First-principles data

C2H12N6O8S2Zn (I-42d, no. 122) by r2SCAN and r2SCAN+rVV10 (remark: has imaginary modes) -> optical permittivity ε_opt 2.35, n 1.53, Δn 0.004, normal-incidence reflectance below the band gap 0.044, optical polarizability 23.2 Å³ per formula unit, highest infrared-active longitudinal optical mode frequency 3664 cm-1
TiO(SO4) (Pnma) by HSE06 hybrid DFT -> optical permittivity ε_opt 3.33, n 1.83, Δn 0.158, normal-incidence reflectance below the band gap 0.085, optical polarizability 10.0 Å³ per formula unit
Ba2CuP2O8 (C2/m, no. 12) by r2SCAN and HSE06 -> optical permittivity ε_opt 2.67, ε0 − ε∞ 3.78, n 1.63, Δn 0.065, normal-incidence reflectance below the band gap 0.058, optical polarizability 17.8 Å³ per formula unit
strontium borohydride (Pbcn, no. 60) by HSE06 hybrid DFT -> optical permittivity ε_opt 2.56, n 1.60, Δn 0.041, normal-incidence reflectance below the band gap 0.053, optical polarizability 9.11 Å³ per formula unit
NiMgBaF6 (P-31c, no. 163) by r2SCAN+U and HSE06 -> optical permittivity ε_opt 2.08, ε0 − ε∞ 4.77, n 1.44, Δn 0.003, normal-incidence reflectance below the band gap 0.033, optical polarizability 8.54 Å³ per formula unit
MoLi4O5 (P-1, no. 2) by HSE06 hybrid DFT -> optical permittivity ε_opt 3.82, n 1.95, Δn 0.117, normal-incidence reflectance below the band gap 0.104, optical polarizability 10.2 Å³ per formula unit
NaGeNbO5 (P21/c, no. 14) by r2SCAN meta-GGA -> optical permittivity ε_opt 3.78, ε0 − ε∞ 11.3, n 1.94, Δn 0.099, normal-incidence reflectance below the band gap 0.103, optical polarizability 11.8 Å³ per formula unit
W2ZnMgN4 (P-3m1, no. 164) by HSE06 hybrid DFT -> optical permittivity ε_opt 10.3, n 3.21, Δn 0.913, normal-incidence reflectance below the band gap 0.276, optical polarizability 14.1 Å³ per formula unit
PdBr2 (C2/c) by HSE06 hybrid DFT -> optical permittivity ε_opt 5.05, n 2.25, Δn 0.774, normal-incidence reflectance below the band gap 0.148, optical polarizability 11.0 Å³ per formula unit
PdLi2P2O7 (Imma, no. 74) by r2SCAN meta-GGA -> optical permittivity ε_opt 2.87, ε0 − ε∞ 2.01, n 1.69, Δn 0.032, normal-incidence reflectance below the band gap 0.066, optical polarizability 13.7 Å³ per formula unit
YP3O9 (Cc) by r2SCAN meta-GGA -> optical permittivity ε_opt 2.43, ε0 − ε∞ 3.19, n 1.56, Δn 0.024, normal-incidence reflectance below the band gap 0.048, optical polarizability 14.8 Å³ per formula unit
gallium niobate (C2/m, no. 12) by HSE06 hybrid DFT -> optical permittivity ε_opt 3.97, n 1.99, Δn 0.095, normal-incidence reflectance below the band gap 0.110, optical polarizability 8.87 Å³ per formula unit
Mg2BaSb2 (P-3m1, no. 164) by r2SCAN and r2SCAN+rVV10 -> optical permittivity ε_opt 8.78, ε0 − ε∞ 5.50, n 2.96, Δn 0.020, normal-incidence reflectance below the band gap 0.245, optical polarizability 27.7 Å³ per formula unit
SrIn(BF4)F2 (P1) by r2SCAN and r2SCAN+rVV10 -> optical permittivity ε_opt 2.37, ε0 − ε∞ 4.30, n 1.54, Δn 0.049, normal-incidence reflectance below the band gap 0.045, optical polarizability 11.3 Å³ per formula unit
rubidium lutetium double phosphate (P-3m1, no. 164) by r2SCAN meta-GGA (remark: has imaginary modes) -> optical permittivity ε_opt 2.67, ε0 − ε∞ 7.92, n 1.63, Δn 0.035, normal-incidence reflectance below the band gap 0.058, optical polarizability 19.0 Å³ per formula unit
Mg2La3Sb3O14 (R-3m, no. 166) by r2SCAN meta-GGA (remark: has imaginary modes) -> optical permittivity ε_opt 3.89, n 1.97, Δn 0.001, normal-incidence reflectance below the band gap 0.107, optical polarizability 33.8 Å³ per formula unit, highest infrared-active longitudinal optical mode frequency 734 cm-1